DFT-r2SCAN predicts that Ru (Fm-3m) (under a constant hydrostatic tension of 2 GPa, in shear on (111) along [11-2], other stresses relaxed, stress and strain counted from the hydrostatic state) (remark: not checked against measurements; approximate; only a few wavevectors were tested) has a Cauchy stress at the first lattice instability (soft-phonon type) of 14.0 GPa and an engineering shear strain at the onset of instability of 9.6 %.

DFT-r2SCAN gives cubic RuSi (Pm-3m) (isotropic in-plane tensile strain, (100) orientation, out-of-plane lattice spacing optimized) (remark: not checked against measurements; approximate; only a few wavevectors were tested) a Cauchy stress at the first lattice instability (soft-phonon type) of 31.1 GPa and a biaxial ε<sub>eng</sub> at instability onset of 6.8 %.

DFT-r2SCAN predicts that PtAl2 (Fm-3m) (fluorite-type structure, in shear on (111) along [11-2], other stresses relaxed) (remark: not checked against measurements; approximate; only a few wavevectors were tested) has a critical true stress σ<sub>c</sub> (elastic instability occurs first) of 7.41 GPa and an engineering shear strain at the onset of instability of 16.1 %.